hexagonal NbAu₂ (space group P6/mmm) / WC / density of states within about 0.2 eV of the Fermi level: 0.335 states/eV per atom / mean Fermi velocity: 5.777 10⁵ m/s
LaCu4Pd (space group F-43m), on the lattice of LaPt4Pd / vdW-DF2 / density of states within about 0.2 eV of the Fermi level: 0.748 states/eV per atom
rhombohedral GeSi₆C (space group R3m), +2.4% strain along the [11̄00] axis, no transverse cell relaxation / GFN1-xTB (tight binding) / density of states within about 0.2 eV of the Fermi level: 0.105 states/eV per atom / energy relative to the unstrained cell: 4.941 meV/atom / uniaxial stress, positive in tension: 3.178 GPa
tetragonal La₃MnSb (space group P4mm) / r2SCAN-L / density of states within about 0.2 eV of the Fermi level: 0.709 states/eV per atom
tetragonal Rh₃Ga₂Al (space group P4/mmm), using the Co₃Ga₂Al cell parameters / DFT-HSE06 / density of states within about 0.2 eV of the Fermi level: 0.169 states/eV per atom
orthorhombic TiV₂Si₆ (space group C222), using the TiNb₂Si₆ cell parameters / BEEF-vdW / density of states within about 0.2 eV of the Fermi level: 0.387 states/eV per atom
tetragonal SrRu₂GeAs (space group I4mm) / DFT-r2SCAN / density of states within about 0.2 eV of the Fermi level: 0.483 states/eV per atom
rhombohedral MgSi₂ (space group R3̄m) / r2SCAN+rVV10 / density of states within about 0.2 eV of the Fermi level: 0.243 states/eV per atom / mean Fermi velocity: 7.732 10⁵ m/s
La2SrIn (space group P4/mmm) / mBEEF (remark: doubtful: it relaxed to a cell whose proportions differ from the given one's by over 8%) / density of states within about 0.2 eV of the Fermi level: 1.532 states/eV per atom / mean Fermi velocity: 1.459 10⁵ m/s
Ti2CAs (space group P63/mmc) / LDA (VWN) / density of states within about 0.2 eV of the Fermi level: 0.637 states/eV per atom
tetragonal SrRh₂B₂N (space group I4/mmm), P = 10 GPa / DFT-PBEsol / density of states within about 0.2 eV of the Fermi level: 0.248 states/eV per atom
RuPt (space group Pmmn) / AM05 / density of states within about 0.2 eV of the Fermi level: 0.967 states/eV per atom / mean Fermi velocity: 4.489 10⁵ m/s
tetragonal HfPd₃Zn₂ (space group P4/mmm), using the NbPd₃Zn₂ cell parameters / DFT-HSE06 / density of states within about 0.2 eV of the Fermi level: 0.312 states/eV per atom
tetragonal SrCuIrGe₂ (space group I4̄m2) / DFT-PBEsol / density of states within about 0.2 eV of the Fermi level: 0.514 states/eV per atom / shear modulus (Hill average): 37.32 GPa / Young's modulus (Hill average): 98.45 GPa / elastic constant C11: 156.3 GPa / elastic constant C12: 50.26 GPa / elastic constant C13: 70.34 GPa
cubic TaCr₂Mn (space group F4̄3m) / DFT-HSE06 / density of states within about 0.2 eV of the Fermi level: 0.297 states/eV per atom / mean Fermi velocity: 3.279 10⁵ m/s / shear modulus (Hill average): 118.0 GPa / Young's modulus (Hill average): 307.5 GPa / elastic constant C11: 512.5 GPa / elastic constant C12: 132.9 GPa
Ba2Sb (space group Fm-3m), on the lattice of Ba2As / TM / density of states within about 0.2 eV of the Fermi level: 0.811 states/eV per atom / mean Fermi velocity: 3.277 10⁵ m/s